{"compound": "an N vacancy near the interface of SiO2 on the polar faces of GaN", "system": "1.3 Å into the GaN from interface 1, the Ga face, (0001), of GaN against SiO2, at a site bonded to 4 Ga", "method": "HISS", "remark": "one site in one model; one charge is only metastable; the same calculation in HSE06 missed its lab check", "transition level above valence band of GaN (-2/-3) [eV]": 4.60}
{"compound": "Ga vacancy near the interface of Al2O3 on GaN(0001)", "system": "6.1 Å into the GaN from interface 1, the Ga face, (0001), of GaN against Al2O3, at a site bonded to 4 N", "method": "DFT (r2SCAN)", "remark": "one site in one model; the defect moves or rebonds away from this site; not converged with the cell's size; the same calculation in HSE06 missed its lab check", "transition level above valence band of GaN (+3/+2) [eV]": 0.44, "transition level above valence band of GaN (+2/0) [eV]": 0.18}